crystal; space group; case; functional; computed E_g [eV]
ScInAl2N4; Cmmm; at 6 GPa; DFT-PBEsol; 2.02